Simulation summary

Within PBEsol, TiIr6Rh in Fm-3m is found to have a calculated band gap of 0.0 eV.

Within HSE06, tetragonal ordered Mg0.5Cd0.5SnAs2 in I-4 is found to have a calculated band gap of 0.8 eV.

Within SCAN0, delafossite LaCuO2 in R-3m is found to have a calculated band gap of 4.9 eV.

Within HSE06, rhombohedral InGeTe2 in R-3m is found to have a calculated band gap of 0.0 eV.

orthorhombic B2NP in Pmn2_1 was studied in GW (G0W0 from HSE06), where its calculated band gap equals 1.4 eV.

Within HSE06, orthorhombic BaMgSe2 in Pmmn is found to have a calculated band gap of 2.9 eV.

Within optB88-vdW, trigonal ordered CdS0.8Te0.2 in P3m1 (using the Hg5S4Te cell parameters) is found to have a calculated band gap of 0.0 eV. Experimentally, CdS0.8Te0.2 (alloy) has an optical gap of 2.0 eV (film, direct allowed transition, Tauc plot).

Within revPBE0, β-gallium(III) nitride is found to have a calculated band gap of 3.7 eV. In the lab, it shows a band gap of 3.3 eV (cubic).